First-principles data

Q: What does BEEF-vdW give for TaNi [Pnma]?
A: The cell volume per atom is 14.7 Å³/atom.

Q: What does r2SCAN give for Ca3Ni8Sn [R3m] (at 5 GPa)?
A: The length of lattice vector a is 4.915 angstrom, the c is 24.15 angstrom, the density ρ is 6.985 g cm⁻³, the average nearest-neighbor distance ⟨d_NN⟩ is 2.572 angstrom and the average distance from the Sn site to its 16 nearest neighbors is 2.895 angstrom.